| Crystal | Space group | Case | Method | Result | observed |
|---|---|---|---|---|---|
| CdI2-type HfSe2 | - | Li at an interstitial site, in the growth that favours it most | r2SCAN+rVV10 with HSE06 band edges | energy of formation for net charge +1 with the electron chemical potential at the VBM -1.04 eV; energy of formation for net charge 0 with the electron chemical potential at the VBM 0.10 eV | - |
| (101) tetragonal BaMn2Bi2 surface | I4/mmm, No. 139 | terminated by half a layer of Ba over Mn, from the bulk band edges | HSE06 hybrid DFT | VBM depth below vacuum 2.7 eV | - |
| (10-10) trigonal Cr2N surface | P-31m, No. 162 | terminated by Cr2N over Cr2N and Cr2N | r2SCAN meta-GGA | work function φ 4.0 eV | Cr2N (P-31m): work function 3.45 eV (film, 298 K, ion-plasma coating on steel, glow-discharge cleaned, contact potential difference) |
| diamond cubic Si | - | Al at a substitutional site adjacent to Te at a substitutional site | HSE06 hybrid DFT | binding energy for Al_Si (q = -1) + Te_Si (q = +2) -> (Al_Si–Te_Si) (q = +1) (positive if bound) 1.32 eV; binding energy for Al_Si (q = -1) + Te_Si (q = +1) -> (Al_Si–Te_Si) (q = 0) (positive if bound) 1.00 eV | - |